Calculated properties

Calculations on the neutral V_Cs defect in CdCl₆Cs₂Sr (space group No. 225) (30 atoms per supercell) with r²SCAN yield a net spin moment of the cell of 0.998 μB and a largest spin moment on one atom of 0.074 μB.

With r²SCAN, we obtain for the Y_Te defect in β-O₃Te (sublattice concentration 1/8) a net spin moment of the cell of 3 μB and a largest spin moment on one atom of 0.297 μB.

Calculations on the neutral V_Pu defect in O₂Pu₂S (space group No. 164) (30 atoms per supercell) with MS0 yield a net spin moment of the cell of 52 μB and a largest spin moment on one atom of 4.924 μB.

Calculations on P substituting for Li in LiLa2FeO6 (space group R-3) (1 in 4) with PBEsol (remark: not the ground state; doubtful: the cell isn't fully relaxed) yield a net spin moment of the cell of 14 μB and a largest spin moment on one atom of 2.877 μB.

With PBEsol, we obtain for As substituting for S in CsCu3S2 (space group P-3m1) (1 in 12) (remark: doubtful: the moment doesn't fit the electron count, so bands are partly filled on this k-mesh) a net spin moment of the cell of 0.555 μB and a largest spin moment on one atom of 0.074 μB.

With LDA, we obtain for a neutral Al-on-As antisite in Al3GaSb3As (space group R3m) (32-atom cell) (remark: doubtful: the moment doesn't fit the electron count, so bands are partly filled on this k-mesh) a net spin moment of the cell of 0.889 μB and a largest spin moment on one atom of 0.234 μB.

Calculations on the neutral Agᵢ defect in AgCuF₆ (space group No. 149) (24 atoms per supercell) with r²SCAN yield a net spin moment of the cell of 1 μB and a largest spin moment on one atom of 1.002 μB.

Calculations on the neutral Liᵢ defect in Br₆GeRbSb (space group No. 149) (27 atoms per supercell) with HSE06 yield a net spin moment of the cell of 1 μB.

With LDA, we obtain for Se substituting for P (site 1 of 2) in Al4P2AsSb (space group I-4) (1 in 8) (remark: doubtful) a net spin moment of the cell of 0.001 μB and a largest spin moment on one atom of 0.000 μB.

With PBEsol, we obtain for the neutral V_Al defect in Al₂OTi₆ (space group No. 225) (36 atoms per supercell) (remark: doubtful: the moment doesn't fit the electron count, so bands are partly filled on this k-mesh) a net spin moment of the cell of 3.444 μB and a largest spin moment on one atom of 0.116 μB.

Calculations on Mg substituting for Al (site 3 of 3) in InGa4Al3N8 (space group Cm) (1 in 9) with HSE06 (remark: doubtful) yield a net spin moment of the cell of 0.252 μB and a largest spin moment on one atom of 0.077 μB.

With PBEsol, we obtain for Ag substituting for Y in Y2C3N6 (space group C2/m) (1 in 6) (remark: doubtful) a net spin moment of the cell of 0.183 μB and a largest spin moment on one atom of 0.028 μB.